When the (101̄1) face of Ac₂S₂Te (space group P3̄m1) (11.1 Å thick film) is calculated with TASK, the valence band maximum below the vacuum level is 2.57 eV.

When the neutral Ag vacancy (V_Ag) in RuAg₂Zn₅ (space group Fmmm) (32-atom supercell) is calculated with DFT (r2SCAN), the near-Fermi-level density of states (DOS, window half-width ≈ 0.4 eV) is 0.333 states/eV per atom.

When the neutral N vacancy (V_N) (site 5 of 8) in GaAl₄B₃N₈ (space group Cm) (48-atom supercell) is calculated with DFT (r2SCAN), the computed widest band gap in the vicinity of the Fermi level is 1.954 eV and the computed E_LUMO − E_HOMO is 1.088 eV.

When the (110) face of In₂GeS (space group I4̄2d) (8.5 Å thick film) is calculated with PET-OMAD-S (machine-learned potential), the γ_surf is 0.47 J/m2.

We ran DFT (PBEsol) on V2Al2B (space group Amm2) and found that its near-Fermi-level density of states (DOS, window half-width ≈ 0.4 eV) is 0.636 states/eV per atom.

When the (110) surface of W5Mo (space group C2/m) (9.0 Å film) is calculated with optB88-vdW, the near-Fermi-level density of states (DOS, window half-width ≈ 0.2 eV) is 0.804 states/eV per atom.

When the (110) surface of SrCaAuAl (space group Amm2) (6.2 Å film) is calculated with DFT (PBEsol), the γ_surf is 0.69 J/m2.

When a sheet of ordered MoSe₀.₅Te₁.₅ (space group C2/m) (2-layer-thick film) is calculated with vdW-DF-C09, the computed E_gap is 0.99 eV.